Simulation summary

At the DFT-r2SCAN level, orthorhombic NaFeO$_3$ in Cmcm, #63 shows a mean sound velocity (Debye average) of 4.54 km/s, a fastest elastic wave speed in any crystal direction of 8.97 km/s, a lowest elastic wave velocity along any direction of 3.43 km/s, a longitudinal acoustic impedance of the polycrystalline aggregate of 31.0 MRayl and a minimum lattice thermal conductivity at room temperature (Cahill model) of 1.46 W/(m K).

At the DFT-r2SCAN level, orthorhombic K$_3$CrH$_7$ in Fmm2, #42 shows a mean atomic volume of 13.7 Å3/atom.

According to DFT-r2SCAN, a (10$\bar{1}$2)-oriented surface of hexagonal Ti$_4$SiN$_3$ in P6$_3$/mmc, #194 has a surface formation energy of 1.95 J/m2.

According to r2SCAN+rVV10, FeScGeSe5 in P21/m has a ΔH$_f$ of -0.79 eV/atom.

At the DFT-r2SCAN level, monoclinic CaCl$_2$F$_8$ in C2/c, #15 shows a ΔH$_f$ of -1.62 eV/atom.

According to r2SCAN+rVV10, La2Ni2Se5 in C2 has a mean atomic volume of 21.5 Å3/atom.

At the DFT-PBEsol level, a (210)-oriented surface of cubic PdIn in P2$_1$3, #198 shows a surface formation energy of 1.27 J/m2.

At the r2SCAN+rVV10 level, hexagonal La$_3$ScAs$_4$ in P6$_3$/mmc, #194 shows a density of 5.79 g/cc, an E$_{compound}$ − E$_{competing}$ phases of 158 meV/atom, an energy of cohesion of 5.26 eV/atom and a total DOS at the Fermi energy of 0.03 per eV per atom.

According to r2SCAN+U, TiRu3O6 in P6/mmm (remark: the magnetic order is undecided) has a maximum local magnetic moment of 0.84 μB, a μ$_{0M}$ of 0.00 T, an absolute spin polarisation at the Fermi level of 0.00 % and an energy by which FM order is favored over the best competing order of -1 meV per magnetic atom.

According to DFT-r2SCAN, a (100)-oriented surface of orthorhombic CsSrI$_3$ in Pnma, #62 has a surface formation energy of 0.19 J/m2.

According to DFT-r2SCAN, rhombohedral Mg$_5$B$_2$ in R$\bar{3}$m, #166 has a density of 1.96 g/cc, an E$_{compound}$ − E$_{competing}$ phases of 220 meV/atom, an energy of cohesion of 2.85 eV/atom and a total DOS at the Fermi energy of 0.32 per eV per atom.

According to r2SCAN+rVV10, CoHfS3 in C2/m has a ΔH$_f$ of -1.17 eV/atom.

According to r2SCAN with spin-orbit coupling, monoclinic AuGeP in Cc, #9 has a spin splitting at the top of the valence band with the r2SCAN meta-GGA of 55 meV, a CBM spin splitting (r2SCAN) of 71 meV and a r2SCAN VBM valley splitting of 0.000 meV.

According to G0W0 with the Bethe-Salpeter equation (from r2SCAN), MgSiF6 in Pn-3 has a calculated optical band gap (G0W0-BSE) of 11.83 eV, a lowest direct exciton energy (G0W0+BSE) of 11.83 eV and a calculated exciton binding energy included in the optical gap of 1.80 eV.

According to DFT-r2SCAN, MnFeSb in P63mc has a ΔH$_f$ of 0.10 eV/atom.

At the DFT-r2SCAN level, tetragonal GdTi$_4$Fe$_5$ in P4/mmm, #123 shows a modulus of elasticity in shear of 32 GPa and an E of 87 GPa.

According to DFT-r2SCAN, In2N in P-3m1 has a density of 6.90 g/cc, an E$_{compound}$ − E$_{competing}$ phases of 261 meV/atom, an energy of cohesion of 3.00 eV/atom and a total DOS at the Fermi energy of 0.24 per eV per atom.

At the DFT-r2SCAN level, trigonal MnAs$_2$O$_6$ in P$\bar{3}$1m, #162 (remark: with a gain too small to trust) shows a spin-spiral rotation angle per unit length of 520 ° per nm, a spin-spiral period of 7 Å and a deviation from collinearity of the nearest mutually rotated spins in the spin spiral of 68 degrees.

According to r2SCAN+rVV10, monoclinic Au$_2$ZrOSe$_4$ in P2$_1$/m, #11 has a mean atomic volume of 22.9 Å3/atom.

According to DFT-r2SCAN, tetragonal Mo$_4$Co$_4$Si$_7$ in I4/mmm, #139 (no spin) has a modulus of elasticity in shear of 125 GPa and an E of 322 GPa.

According to the relaxation of a second structure type (r2SCAN+rVV10), beta-NaAlO$_2$ has a DFT bandgap difference (α-NaFeO$_2$ type minus original structure) of 1.32 eV and a relative volume change on going to the α-NaFeO$_2$-type phase of -23.4 %.

At the r2SCAN+rVV10 level, trigonal Cu$_2$Pd$_3$Te$_4$ in P$\bar{3}$m1, #164 shows a density of 8.55 g/cc, an E$_{compound}$ − E$_{competing}$ phases of 63 meV/atom, an energy of cohesion of 3.73 eV/atom and a total DOS at the Fermi energy of 0.49 per eV per atom.

According to r2SCAN with spin-orbit coupling in second variation, trigonal Cr$_3$HfV$_2$Te$_6$ in P$\bar{3}$1m, #162 has an orbital magnetic moment of the most magnetic atom (r2SCAN) of 0.030 μB.

According to r2SCAN+rVV10, hexagonal YCr$_2$As$_3$ in P6$_3$/mmc, #194 has a maximum local magnetic moment of 2.92 μB, a μ$_{0M}$ of 0.00 T, an absolute spin polarisation at the Fermi level of 0.00 % and an energy by which FM order is favored over the best competing order of -131 meV per magnetic atom.

At the DFT-r2SCAN level, orthorhombic Er$_2$Al$_3$N$_5$ in Cmc2$_1$, #36 (no spin) shows a ΔH$_f$ of -1.69 eV/atom.

At the DFT-r2SCAN level, rhombohedral ScTiCN in R3m, #160 shows a bulk modulus B$_0$ of 229 GPa.

At the DFT-r2SCAN level, Co2NiPt in P4/mmm shows a density of 12.81 g/cc, an E$_{compound}$ − E$_{competing}$ phases of 16 meV/atom, an energy of cohesion of 5.05 eV/atom and a total DOS at the Fermi energy of 0.67 per eV per atom.

At the r2SCAN+rVV10 level, Ba5TeS4 in I4/m shows a calculated energy gap of 2.19 eV.

According to DFT-r2SCAN, orthorhombic Ba$_2$CuCoN$_2$ in Fmmm, #69 has a density of 5.78 g/cc, an E$_{compound}$ − E$_{competing}$ phases of 34 meV/atom, an energy of cohesion of 4.20 eV/atom and a total DOS at the Fermi energy of 0.12 per eV per atom.

At the DFT-r2SCAN level, wurtz-stannite Ag$_2$ZnSiS$_4$ shows a mean atomic volume of 20.8 Å3/atom.

According to DFT-r2SCAN, tetragonal CuFe$_5$N$_4$ in P$\bar{4}$m2, #115 has a density of 5.97 g/cc, an E$_{compound}$ − E$_{competing}$ phases of 134 meV/atom, an energy of cohesion of 4.63 eV/atom and a total DOS at the Fermi energy of 0.33 per eV per atom.

According to DFT-r2SCAN, orthorhombic ScTi$_2$CN$_2$ in Immm, #71 has a modulus of elasticity in shear of 199 GPa and an E of 474 GPa.